Simulation summary

Within r2SCAN, the (213) surface plane of orthorhombic PdTiZr (Amm2) is found to have a surface energy of 1.81 J/m2. Within r2SCAN, the (001) surface plane of tetragonal AlCu$_{3}$Pt$_{4}$ (I4/mmm) is found to have a surface energy of 1.90 J/m2. Within r²SCAN+rVV10, the (101) surface of KBaVS4 (Pnma) is found to have a surface energy of 0.38 J/m2. Within r2SCAN, the (101) surface plane of tetragonal manganese distannide (I4/mcm) is found to have a surface energy of 0.71 J/m2.